DFT results

compound & case & functional & remark & net magnetic moment [μ_B] & largest antiparallel local magnetic moment (magnitude, within the PAW sphere) [μ_B] & largest absolute atomic moment inside the PAW augmentation sphere [μ_B] \\
\hline
one Si guest atom on suspended monolayer graphene with a six-vacancy pore (one ring) & where it lands & RPBE-D3(0) on r²SCAN+rVV10 geometries & the spin state depends on the k-mesh & 0.00 & 0.52 & 0.53 \\